DFT results

compound	symmetry	functional	unit-cell parameter a [Å]	c-axis length [Å]
Pb4SSe2Te	R3m	DFT (r2SCAN)	4.395	43.02